At the r2SCAN+SOC level, Ag<sub>4</sub>Au<sub>2</sub>NbSSe<sub>7</sub>Ta (space group Pm) shows an energy of mixing from Ag4Au2TaNbS8 and Ag4Au2TaNbSe8 in the P-4m2 structure of -2.247 meV/atom.